Calculated properties

r²SCAN+SOC gives monoclinic HfZr₃Ga₄ in Cm, #8 a theoretical band gap of 0.0 eV. r²SCANh predicts that Al2NP in P3m1 (+1% biaxial strain in the (0001) plane) has a theoretical band gap of 0.9 eV. PBEsol+DMFT predicts that trigonal Co₂AgAl in P3m1, #156 (-1% uniaxial strain along [1-100]) has a theoretical band gap of 0.0 eV. HISS predicts that Ga2SiSe in I-42d has a theoretical band gap of 2.1 eV. DFT-r2SCAN gives NiTa7 in P4/mmm a theoretical band gap of 0.0 eV. r²SCAN+rVV10 predicts that monoclinic Zr₂IClBr₄ in Pm, #6 has a theoretical band gap of 0.3 eV. optB88-vdW gives cubic Ca₃GaO in Pm-3m, #221 a theoretical band gap of 0.0 eV. GW (G0W0@HSE06) predicts that tetragonal Sr₂Ca₂Bi₂S in I4/mmm, #139 (-1.5% uniaxial strain along [001]) has a theoretical band gap of 1.4 eV. WC predicts that monoclinic NaY₂AgSe₄ in P2/m, #10 (at 4 GPa) has a theoretical band gap of 1.3 eV. DFT-HSE06 predicts that tetragonal TiNbMoSi in P4mm, #99 has a theoretical band gap of 0.0 eV. DFT (LDA) predicts that Ga5N2As3 in I-4m2 has a theoretical band gap of 0.0 eV. mBEEF predicts that hexagonal SrMgAl₄ in P6/mmm, #191 (+2% uniaxial strain along [11-20], other dimensions held) has a theoretical band gap of 0.0 eV. DFT-PBEsol gives orthorhombic InGa₂Al₂P₅ in Imm2, #44 a theoretical band gap of 1.4 eV. r²SCAN+D3(BJ)-ATM gives Y4Te3S4 in C2/m a theoretical band gap of 1.7 eV. DFT-HSE06 predicts that trigonal GaB₂P₃ in P3m1, #156 (+0.8% biaxial strain in the (0001) plane) has a theoretical band gap of 0.8 eV. DFT-HSE06 gives monoclinic Al₂In₂PAsSb₂ in Cm, #8 a theoretical band gap of 0.4 eV.